Simulation summary

## NaSr3SbO6 in R-3c, rhombohedral, Na self-interstitial (Na_i)
r²SCAN results
Na–host binding energy for a single guest atom: -2.74 eV
voltage for inserting one sodium atom: -2.74 V
change in cell volume induced by one extra sodium atom: 13.8 Å³
Na-induced change in net cell magnetic moment (one atom added): 0.96 μB
onset potential for sodium insertion: -2.74 V

## FeSi22O44(PO4) in P1
r²SCAN results
enthalpy of formation: -2.9 eV per atom

## Y2RuIr3 in R-3m, rhombohedral
r²SCAN results
density: 13.28 g/cc
formation energy ΔE_cp relative to the most competing phases: -3 meV per atom
atomisation energy per atom: 6.73 eV per atom
density of states at the Fermi energy: 0.61 per eV per atom

## Ca23PbW7PoO48 in P-1, triclinic
r2SCANh results
cell volume per atom: 13 Å3/atom